Calculated properties

formula  case  theory  remark  ground-state intrinsic atomic orbital charge q_IAO of Zr [e]
orthorhombic Hf0.5Zr0.5O2(100) on amorphous SiO2  Zr atom (bonded to 6 O at 2.04 to 2.28 Å; 3.8 Å from the defect's centre; 1.4 Å into the orthorhombic Hf0.5Zr0.5O2 from the interface) at an O vacancy with added H (charge +3; 1.4 Å into the amorphous SiO2 from the interface) in a stack  HSE  one small model of the interface; the alloy is an ordered stand-in; includes a wider rearrangement of the stack; atoms move off their sites; the passivant doesn't stay bonded at the defect  1.66
amorphous ZrO2 on amorphous Al2O3  Zr atom (bonded to 6 O at 2.06 to 2.26 Å; 2.4 Å from the defect's centre; 4.7 Å into the amorphous ZrO2 from the interface) at an O vacancy (charge +2; 5.7 Å into the amorphous ZrO2 from the interface) in a stack  HSE  one small model of the interface; includes a wider rearrangement of the stack  1.61